{"compound": "Cd₃Zn₂Se₂S₂Te", "space_group": "Imm2", "method": "r2SCAN+SOC", "remark": "doubtful: it includes the strain energy of another functional's geometry", "energy of mixing from Cd3Zn2Se4Te and Cd3Zn2S4Te in the Imm2 structure [meV/atom]": -1.622}
{"compound": "GaAl₂AsSb₂", "space_group": "P3m1", "method": "r2SCAN meta-GGA", "formation energy [eV/atom]": -0.31}
{"compound": "Cu₆SnTeSe₄S₄", "space_group": "Imm2", "method": "PET-MAD-S 1.6 (machine-learned potential)", "remark": "without LO-TO splitting", "highest zone-center phonon frequency [cm-1]": 364}
{"compound": "NiAs-type TiSe", "space_group": "P63/mmc", "system": "+1% biaxial strain in the (11-20) plane", "method": "HSE06 hybrid DFT", "density of states within about 0.2 eV of the Fermi level [states/eV per atom]": 0.319, "energy relative to the unstrained cell [meV/atom]": 1.685, "mean in-plane stress, positive in tension [GPa]": 2.152}